Calculated properties

low-density non-crystalline InGaZnO4 (mass density 4.75 g/cm³), Zn atom (bonded to 4 O; 2.27 Å from the defect) at interstitial H (charge -1; as a hydroxyl; nearest metals Zn at 2.3 Å, Ga at 2.3 Å, In at 2.6 Å, In at 2.8 Å and In at 2.8 Å)
functional: HSE06 on r²SCAN geometries
remark: such values missed their lab check; a learned potential made the glass; it may ionize in a larger cell; metals trap two of the electrons, and in HSE06 such forms are almost never as stable as charge +1; includes a lasting rearrangement of the glass
⁶⁷Zn quadrupolar coupling constant C_Q: 20.3 MHz